* Na2GaVF8 in Cmmm: r²SCAN+U m*h,a 34 m0
* HgPdSe2 (mercury palladium selenide) in C2/m: r²SCAN+rVV10 m*h (14° off [101]) 0.41 m0, effective hole mass mh parallel to [10−1] 0.79 m0, hole effective mass along b 1.2 m0
* Ca2VO3 in Immm: r²SCAN+U m*h,a 2.5 m0, m*h,∥c 9.6 m0, hole effective mass along b 34 m0
* C26H24Cl6N2O2Pt in P-1: r²SCAN+rVV10 m*h (14° off [1−11]) 5.2 m0, m*h (11° off [1−1−1]) 12 m0, m*h (20° off [110]) 23 m0
* Ba2HgSbP in P21/m: r²SCAN+rVV10 hole effective mass along b 0.075 m0, mh* (8° from c*) 0.53 m0, m* of holes at 8° from the a-axis 0.99 m0
* GdH2Br in R-3m: r²SCAN+rVV10 in-plane (ab) hole effective mass 0.27 m0
* FrKMnCl4 (francium potassium manganese chloride) in P21/m: r²SCAN+U+rVV10 hole effective mass along b 0.74 m0, m*h,a 15 m0
* C13H10Cl2N2PdS in P-1: r²SCAN+rVV10 m*h (11° off [1−1−1]) 3.5 m0, m*h (15° off [101]) 19 m0
* C12H18 in P-1: r²SCAN+rVV10 mh* (4° from b) 0.74 m0, hole effective mass mh* at 14° from the (100) normal 4.8 m0, hole effective mass perpendicular to the ab plane 21 m0
* BiNiO4 (bismuth nickel oxide) in I41md: r²SCAN+U in-plane (ab) hole effective mass 2.1 m0, m*h,∥c 1.6 m0
* Cs2Al2O(OH)6 in Aea2: r2SCAN hole effective mass along b 16 m0, m*h,∥c 19 m0, m*h,a 46 m0
* BaPb2GeCl8 in P2/m: r²SCAN+rVV10 hole effective mass mh* at 2° from the (100) normal 1.8 m0, hole effective mass along b 7.9 m0, hole mass 2° off the c-axis 8.6 m0
* Tl2SrF8 (thallium strontium fluoride) in C2/m: r2SCAN m*h (11° off [10−1]) 4.5 m0, hole effective mass along b 24 m0, m*h (16° off [101]) 28 m0
* Rb3Mn2Br4Cl3 in Immm: r²SCAN+U+rVV10 m*h,∥c 2.8 m0, hole effective mass along b 3.0 m0, m*h,a 11 m0
* thorium(IV) selenide in Pnma: r²SCAN+rVV10 m*h,∥c 0.38 m0, hole effective mass along b 0.57 m0, m*h,a 0.93 m0
* Er2MoO6 in C2/c: r2SCAN m*h,∥c 0.75 m0
* GdYbV2O8 (gadolinium ytterbium vanadium oxide) in I-4m2: r2SCAN in-plane (ab) hole effective mass 27 m0, m*h,∥c 28 m0
* Cs2TlSc3F12 (cesium thallium scandium fluoride) in R-3m: r2SCAN in-plane (ab) hole effective mass 13 m0, m*h,∥c 5.2 m0
* KAc2(IO6)(O2) in P2/m: r2SCAN m* of holes at 6° from the a-axis 1.6 m0, mh* (6° from c*) 6.3 m0, hole effective mass along b 10 m0
* Ca3SbP in C2/m: r²SCAN+rVV10 hole effective mass along a* 0.19 m0, m*h,∥c 0.59 m0, hole effective mass along b 0.80 m0
* Fe3CrSb2(PO4)6 in R3: r²SCAN+U in-plane (ab) hole effective mass 18 m0, m*h,∥c 24 m0
* Li2Sr2ZrS5 (lithium strontium zirconium sulfide) in C2/m: r2SCAN m*h (18° off [101]) 0.34 m0, effective hole mass mh parallel to [10−1] 1.4 m0, hole effective mass along b 3.4 m0
* Rb3MgCd2Cl9 (rubidium magnesium cadmium chloride) in P-3m1: r²SCAN+rVV10 in-plane (ab) hole effective mass 2.5 m0, m*h,∥c 3.5 m0
* TlCdMoF6 (thallium cadmium molybdenum fluoride) in P-31c: r²SCAN+U in-plane (ab) hole effective mass 4.1 m0, m*h,∥c 3.5 m0